Calculated properties

compound & symmetry & functional & remark & E_mix (ref. LaZn and LaHg, both Pm-3m) [meV atom⁻¹] \\
\hline
La2ZnHg & Fm-3m & SCAN & doubtful: it includes the strain energy of another functional's geometry & 8.989 \\